With r²SCAN, we obtain for Ti4CN3 (space group Pm-3m) a colour CIELAB (L*) of 65, a colour CIELAB (a*) of 21, a colour CIELAB (b*) of 14 and a colour CIELAB (C*) of 25. With r²SCAN, we obtain for Ti3InN (space group C2/m) an interband ε2 (0.5 eV) of 51, an interband ε2 (0.75 eV) of 44, an interband ε2 (1 eV) of 34, an interband ε2 (1.25 eV) of 29, an interband ε2 (1.5 eV) of 25 and an interband ε2 (2 eV) of 21. With r²SCAN, we obtain for Mg3Ti2Al18 (space group Fd-3m) an electrons per atom (filled shells, Ti 3d) of 3.4, a band centre from the Fermi level (filled shells, Ti 3d) of -1.81 eV, an electrons per atom (filled shells, Al 3p) of 2.2 and a band centre from the Fermi level (filled shells, Al 3p) of -3.85 eV. With r²SCAN, we obtain for LaGaSi (space group P3m1) a theoretical band gap of 0.00 eV.